First-principles data

DFT-r2SCAN predicts that Ta₃V₂Si₃B (P6₃/mcm, No. 193) has an enthalpy of formation of -0.7 eV per atom. r2SCAN+rVV10 gives MgGa3Sb8O16N (P2) an enthalpy of formation of -1.6 eV per atom. DFT-r2SCAN predicts that WMo₂C₂O₂ (R3̄m, No. 166) has an enthalpy of formation of -1.0 eV per atom. DFT-r2SCAN gives W2OsN (P63/mmc) an enthalpy of formation of -0.2 eV per atom. r2SCAN+U+rVV10 gives Cu₇RuV₈O₃₂ (C2/m, No. 12) an enthalpy of formation of -1.6 eV per atom. DFT-r2SCAN predicts that Gd₃AlO₆ (Cmc2₁, No. 36) has an enthalpy of formation of -3.6 eV per atom. DFT-r2SCAN predicts that Fe₄GeSi (P4/nmm, No. 129) has an enthalpy of formation of 0.0 eV per atom. r2SCAN+rVV10 predicts that Cs₂BaO₂ (R3̄m, No. 166) has an enthalpy of formation of -1.8 eV per atom. DFT-PBEsol gives Sr₂Pt₂Al (Immm, No. 71) an enthalpy of formation of -0.8 eV per atom. r2SCAN+rVV10 predicts that Ba₆Pt₂Se (C2/m, No. 12) has an enthalpy of formation of -0.9 eV per atom. HSEsol predicts that K₇La₅H₂O₁₀ (C2/m, No. 12) has an enthalpy of formation of -2.3 eV per atom. DFT-r2SCAN gives Ag₃Sn₅P₆ (I4̄3m, No. 217) an enthalpy of formation of 0.0 eV per atom.